We ran ωB97X-D3(BJ) on TiI₄ + BCl₃ → TiClI₃ + BCl₂I (gas-phase ligand exchange) and found that its newly formed Ti–Cl bond distance in product 1 is 2.15 Å, its Mayer bond order of the new Ti-Cl bond in the first product is 1.23, its net atomic charge of Ti in the first product by Hirshfeld partitioning is 0.23 e, its B-I distance (new bond, second product) is 2.11 Å, its Mayer bond order (MBO) of the newly formed B–I bond in the second product is 1.32 and its Hirshfeld atomic charge of B in the second reaction product is 0.11 e.
When gaseous TiCl3(NCO) is calculated with PBE0-D3(BJ), the central-atom-to-ligand Ti-Cl distance is 2.169 Å, the central-atom-to-ligand Ti-N distance is 1.849 Å, the IAO atomic charge at the Ti centre is 1.25 e and the atoms-in-molecules (AIM) charge of the central Ti atom is 2.13 e.
When the gas-phase conversion of TiCl₄ to Ti(SiH₃)Cl₃ via silylation by Si₂H₆ with release of SiH₃Cl is calculated with ωB97X-D3(BJ), the length of the reacting Ti–Cl bond in the first reactant is 2.16 Å, the MBO(Ti–Cl) for the reacting bond in the first reactant is 1.20, the Hirshfeld charge of Ti in the first reactant is 0.42 e, the Si–Si distance of the second reactant's reacting bond is 2.33 Å, the Mayer bond index of the reacting Si–Si bond of the second reactant is 0.95 and the net atomic charge of the reacting Si in reactant 2 by Hirshfeld partitioning is 0.2 e.
When the gas-phase protonolysis TS for TiCl₄ + (CH₃)₂NNH₂ → Ti(CH₃N(CH₃)NH)Cl₃ + HCl (singlet path) is calculated with ωB97X-D3(BJ), the length of the Ti-Cl bond being cleaved is 3.13 Å, the Ti–Cl Mayer BO (bond being broken) is 0.24, the length of the H-N bond being cleaved is 1.30 Å, the H–N Mayer BO (bond being broken) is 0.36, the r(Ti–N) for the bond being formed is 2.00 Å and the Ti–N Mayer bond order (forming bond) is 1.17.
We ran ωB97X-D3(BJ) on gaseous TiCl(NH2)⁺ (doublet, cation of: amidochlorotitanium) and found that its interatomic distance d(Ti-Cl) is 2.151 Å, its interatomic distance d(Ti-N) is 1.825 Å and its Cl-Ti-N bond angle is 121 °.
We ran ωB97X-D3(BJ) on gaseous TiCl4(NMe3) (name: tetrachloro(trimethylamine)titanium) and found that its distance between the central Ti atom and a coordinating Cl atom is 2.202 Å, its interatomic distance d(Ti-N) is 2.373 Å, its smallest ∠(Cl–Ti–Cl) is 95 °, its max. bond angle Cl-Ti-Cl is 119 °, its Cl-Ti-N bond angle (min.) is 85 ° and its largest Cl–Ti–N bond angle is 180 °.
We ran ωB97X-D3(BJ) on the gas-phase ligand exchange TiF4 + SiCl4 → TiClF3 + SiCl3F and found that its newly formed Ti–Cl bond distance in product 1 is 2.17 Å, its Mayer bond order of the new Ti-Cl bond in the first product is 1.12, its net atomic charge of Ti in the first product by Hirshfeld partitioning is 0.74 e, its Si-F distance (new bond, second product) is 1.58 Å, its Mayer bond order (MBO) of the newly formed Si–F bond in the second product is 1.18 and its Hirshfeld atomic charge of Si in the second reaction product is 0.42 e.
We ran ωB97X-D3(BJ) on gaseous TiClBr3⁻ (doublet, anion of: tribromochlorotitanium) and found that its interatomic distance d(Ti-Cl) is 2.264 Å, its distance between the central Ti atom and a coordinating Br atom is 2.424 Å, its smallest ∠(Br–Ti–Br) is 106 °, its max. bond angle Br-Ti-Br is 111 °, its Br-Ti-Cl bond angle (min.) is 106 ° and its largest Br–Ti–Cl bond angle is 112 °.
When TiI₄ + SiCl₄ → TiClI₃ + SiCl₃I (gas-phase ligand exchange) is calculated with ωB97X-D3(BJ), the newly formed Ti–Cl bond distance in product 1 is 2.15 Å, the Mayer bond order of the new Ti-Cl bond in the first product is 1.23, the net atomic charge of Ti in the first product by Hirshfeld partitioning is 0.23 e, the Si-I distance (new bond, second product) is 2.39 Å, the Mayer bond order (MBO) of the newly formed Si–I bond in the second product is 1.24 and the Hirshfeld atomic charge of Si in the second reaction product is 0.29 e.
We ran ωB97X-D3(BJ) on the gas-phase protolysis TiCl4 + HCOOH → Ti(HCOO)Cl3 + HCl and found that its length of the reacting Ti–Cl bond in the first reactant is 2.16 Å, its MBO(Ti–Cl) for the reacting bond in the first reactant is 1.20, its Hirshfeld charge of Ti in the first reactant is 0.42 e, its d(H–O) of the reacting bond in the second reactant is 0.97 Å and its H–O Mayer bond order in the second reactant (reacting bond) is 0.95.
We ran ωB97X-D3(BJ) on gaseous TiCl3(OMe) (name: trichloro(methoxo)titanium) and found that its distance between the central Ti atom and a coordinating Cl atom is 2.185 Å, its interatomic distance d(Ti-O) is 1.714 Å, its Cl–Ti–Cl valence angle is 110 °, its Cl-Ti-O bond angle (min.) is 108 ° and its largest Cl–Ti–O bond angle is 109 °.
When the reactant complex of the gas-phase ligand exchange TiCpCl3 + BH3 → TiHCpCl2 + BH2Cl (singlet) is calculated with ωB97X-D3(BJ), the d(Ti–Cl) for the bond broken by the reaction is 2.27 Å, the Ti-Cl Mayer bond order (bond broken by the reaction) is 0.91, the d(B–H) for the bond broken by the reaction is 1.20 Å, the B-H Mayer bond order (bond broken by the reaction) is 0.96, the separation of the titanium and hydrogen atoms between which the reaction forms a bond is 3.24 Å and the Ti–H Mayer BO (bond made in the reaction) is 0.00.
When gaseous TiCl(NMe2) (name: chloro(dimethylamido)titanium) is calculated with ωB97X-D3(BJ), the interatomic distance d(Ti-Cl) is 2.267 Å, the interatomic distance d(Ti-N) is 1.885 Å and the Cl-Ti-N bond angle is 140 °.
We ran ωB97X-D3(BJ) on the transition state of the gas-phase protolysis TiCpCl3 + HCOOH → Ti(HCOO)CpCl2 + HCl (singlet path) and found that its length of the Ti-Cl bond being cleaved is 2.94 Å, its Ti–Cl Mayer BO (bond being broken) is 0.33, its length of the H-O bond being cleaved is 1.44 Å, its H–O Mayer BO (bond being broken) is 0.23, its r(Ti–O) for the bond being formed is 1.93 Å and its Ti–O Mayer bond order (forming bond) is 0.62.
We ran ωB97X-D3(BJ) on an intermediate of the gas-phase insertion Ti(N(CH3)2)2Cl2 + SiH2 → Ti(N(CH3)2)2(SiH2Cl)Cl (singlet, with both the old and the new bonds, off the path) and found that its d(Ti–Cl) for the bond broken by the reaction is 2.48 Å, its Ti-Cl Mayer bond order (bond broken by the reaction) is 0.54, its separation of the titanium and silicon atoms between which the reaction forms a bond is 2.78 Å, its Ti–Si Mayer BO (bond made in the reaction) is 0.40, its separation of the silicon and chlorine atoms between which the reaction forms a bond is 2.27 Å and its Si–Cl Mayer BO (bond made in the reaction) is 0.71.
When TiBr₄ + SiCl₄ → TiBr₃Cl + SiBrCl₃ (gas-phase ligand exchange) is calculated with ωB97X-D3(BJ), the newly formed Ti–Cl bond distance in product 1 is 2.15 Å, the Mayer bond order of the new Ti-Cl bond in the first product is 1.23, the net atomic charge of Ti in the first product by Hirshfeld partitioning is 0.33 e, the Si-Br distance (new bond, second product) is 2.18 Å, the Mayer bond order (MBO) of the newly formed Si–Br bond in the second product is 1.25 and the Hirshfeld atomic charge of Si in the second reaction product is 0.32 e.
When the transition state for the insertion reaction TiCl₄ + SiCl₂ → Ti(SiCl₃)Cl₃ in the gas phase (singlet path) is calculated with ωB97X-D3(BJ), the length of the Ti-Cl bond being cleaved is 2.18 Å, the Ti–Cl Mayer BO (bond being broken) is 1.10, the r(Ti–Si) for the bond being formed is 4.00 Å, the Ti–Si Mayer bond order (forming bond) is 0.00, the r(Si–Cl) for the bond being formed is 3.09 Å and the Si–Cl Mayer bond order (forming bond) is 0.10.
When an intermediate in the gas-phase ligand metathesis TiCl₄ + Al(CH₃)₃ → Ti(CH₃)Cl₃ + Al(CH₃)₂Cl (singlet, with both the old and the new bonds) is calculated with ωB97X-D3(BJ), the d(Ti–Cl) for the bond broken by the reaction is 2.58 Å, the Ti-Cl Mayer bond order (bond broken by the reaction) is 0.49, the d(Al–C) for the bond broken by the reaction is 2.02 Å, the Al-C Mayer bond order (bond broken by the reaction) is 0.71, the separation of the titanium and carbon atoms between which the reaction forms a bond is 2.45 Å and the Ti–C Mayer BO (bond made in the reaction) is 0.50.
When the transition state of the gas-phase abstraction TiCpCl3 + H → TiCpCl2 + HCl (doublet path) is calculated with ωB97X-D3(BJ), the length of the Ti-Cl bond being cleaved is 2.23 Å, the Ti–Cl Mayer BO (bond being broken) is 1.01, the r(H–Cl) for the bond being formed is 1.85 Å and the H–Cl Mayer bond order (forming bond) is 0.22.